Simulation summary

MoReS3Se (space group P3m1) by PBE+D3(BJ) (remark: doubtful: the cell's symmetry or starting geometry may have kept it from a lower structure) → lattice constant a 3.138 Å, lattice constant c 12.35 Å
FeCoTe2 (space group Imm2), (100) surface, 9.8 Å film by RPBE (remark: doubtful) → net moment 0.40 μB/atom
rhombohedral SiSn (space group No. 166) by PW91 → density of states within about 0.2 eV of the Fermi level 0.214 states/eV per atom
hexagonal InS (space group No. 194), nanosheet, layer count 1 by r²SCAN+D3(BJ) → cleavage energy 0.26 J/m2
monoclinic Bi$_{4}$SSe$_{5}$ (space group No. 12), nanosheet, layer count 1 by HSE06@PBE → electron affinity 4.82 eV
AuCu I by DFT-r2SCAN → density of states within about 0.2 eV of the Fermi level 0.287 states/eV per atom, mean Fermi velocity 11.62 10⁵ m/s
tetragonal BaCuGaP$_{2}$ (space group No. 119) by PET-OMAD-S (machine-learned potential) → energy of formation -0.62 eV/atom
Si2CGe (space group R3m), (11-20) surface, 6.9 Å film by DFT-PBE → density of states within about 0.2 eV of the Fermi level 0.277 states/eV per atom
trigonal GeSiCSn (space group No. 156), neutral V$_{Ge}$, 36-atom supercell, elemental reference states by PBE+D3(BJ) (remark: doubtful: it includes the strain energy of another functional's geometry) → defect formation energy 2.12 eV
tetragonal AuIn$_{4}$ (space group No. 139), neutral V$_{Au}$, supercell size: 25 atoms by DFT-r2SCAN → mean outward shift of the defect site's first shell of neighbours -0.047 Å, largest shift of a host atom 0.374 Å
monoclinic In$_{2}$SbBi (space group No. 11), (010) surface, 4.8-Å-thick slab by DFT-PBEsol (remark: doubtful) → density of states within about 0.2 eV of the Fermi level 0.225 states/eV per atom
GeSiO4 (space group C2221) by mBJ → calculated widest gap near the Fermi level 6.794 eV, calculated gap between filled and empty levels 6.794 eV
SnGe3S4Se4, sheet by RPBE+D3 (remark: doubtful) → ionization energy 5.69 eV
monoclinic Ni$_{3}$Ga$_{2}$Sb$_{2}$ (space group No. 12), (001) surface, 10.3-Å-thick slab by DFT-PBE → density of states within about 0.2 eV of the Fermi level 0.430 states/eV per atom
monoclinic Bi$_{5}$SbTe$_{9}$ (space group No. 8) by r²SCAN+D3(BJ) → energy of formation -0.25 eV/atom
α-Na$_{3}$SbS$_{4}$ by DFT-PBE → energy of formation -0.77 eV/atom
monoclinic In$_{3}$PAsSb (space group No. 8), (010) surface, 8.7-Å-thick slab by DFT-PBEsol → electron affinity 3.91 eV
MgZnO2 (space group R3m), (11-20) surface, 6.5 Å film by DFT-PBEsol → electron affinity 3.57 eV
rhombohedral Pb$_{4}$SnSe$_{5}$ (space group No. 166), As$_{Se}$ (site 2 of 3), sublattice concentration 1/20 by DFT-PBEsol (remark: doubtful) → substitution energy 1.35 eV
monoclinic PdNiGeSi (space group No. 11), neutral V$_{Ge}$, 32-atom supercell, elemental reference states by DFT-r2SCAN (remark: doubtful: it includes the strain energy of another functional's geometry) → defect formation energy 1.21 eV
rhombohedral GaAl$_{3}$As$_{3}$Bi (space group No. 160), neutral V$_{Ga}$, supercell size: 32 atoms by r²SCAN+rVV10 (remark: doubtful: the moment doesn't fit the electron count, so bands are partly filled on this k-mesh) → net spin moment of the cell 1.222 μB, largest spin moment on one atom 0.182 μB
Pb, thin (0001)-oriented layer, about 12 Å thick, with cadmium in place of the outermost lead by DFT-PBE → density of states within about 0.2 eV of the Fermi level 0.525 states/eV per atom
Ga3AlN3P (space group Cm), (010) surface, 8.3 Å film by PET-OMat-S (machine-learned potential) → surface energy 0.76 J/m2
monoclinic SnSi$_{4}$C$_{5}$ (space group No. 8), P$_{C}$ (site 3 of 5), sublattice concentration 1/15 by DFT (LDA) (remark: doubtful: it includes the strain energy of another functional's geometry) → substitution energy 1.96 eV